ωB97M-V//ωB97X-D3(BJ) predicts that the gas-phase oxygen transfer TaHCp2 + N2O → TaH(O)Cp2 + N2 (remark: this method missed its lab check on transition metals' reaction enthalpies; strong spin-orbit coupling is left out) has a 298 K reaction enthalpy of -473.6 kJ mol⁻¹, a reaction Gibbs free energy (T = 100 °C, p = 1 bar) of -472.4 kJ mol⁻¹, a reaction Gibbs free energy (T = 200 °C, p = 1 bar) of -472.1 kJ mol⁻¹, a reaction Gibbs free energy (T = 300 °C, p = 1 bar) of -471.9 kJ mol⁻¹ and a reaction Gibbs free energy (T = 400 °C, p = 1 bar) of -471.6 kJ mol⁻¹.

PW6B95-D3(BJ)//ωB97X-D3(BJ) predicts that the gas-phase protolysis NbH3Cp2 + HCOOH → NbH2(HCOO)Cp2 + H2 (remark: the same calculation in ωB97M-V missed its lab check on transition metals' reaction enthalpies) has a 298 K reaction enthalpy of -48.7 kJ mol⁻¹.